Simulation summary

H-terminated Si(110) (apart from the reaction site), band of the Si-H stretch of SiH bonded to three Si (one mode per cell) at the reacting site after the step NH3(g) → NH2* + H* (at two bonded surface atoms (bare Si and bare Si)), supercell cross-section 1.3 nm² | r2SCAN+rVV10 (remark: not checked against measurements; this method's intensities are noisy on Si and Ge, and weak ones by twofold or more; the product may have lower forms) | IR intensity per cell from the dynamic dipole normal to the surface 9.0 km/mol
a-SiO2 with OSi(CH3)3 and OH surface densities of 2.1 and 2.1 nm⁻², band of the bend of OH bonded to Si (mixed with the motion of the slab's own bonds; Si-O stretch of OH bonded to Si; one mode per cell), supercell cross-section 1.5 nm² | rev-vdW-DF2 (remark: not checked against measurements; one small patch, and a learned potential made the glass) | IR intensity per cell from the dynamic dipole normal to the surface 0.0 km/mol